Calculated properties

Within HSE06+D3, triclinic C4H12F4O2Te2Sn2 (P-1, #2) is found to have a theoretical minimum vertical band gap of 4.416 eV.

tetragonal ordered Ge0.75Sn0.25Se0.5Te0.5 (P4mm, #99) (+1.6% uniaxial deformation along [110]) was studied in mBEEF, where its theoretical minimum vertical band gap equals 0.518 eV.

Within TASK, double perovskite strontium aluminum tantalate (-1% uniaxial deformation along [110]) is found to have a theoretical minimum vertical band gap of 4.667 eV.

orthorhombic SnO (tin(II) oxide) (Pmn2_1, #31) (shear strain of +1.8% between the [001] and [010] directions) was studied in HSE06+D3(BJ), where its theoretical minimum vertical band gap equals 2.755 eV and its hole effective mass (harmonic mean over directions) equals 0.661 m0. When unstrained SnO (P4/nmm) is measured, the smallest direct gap is 2.27 eV.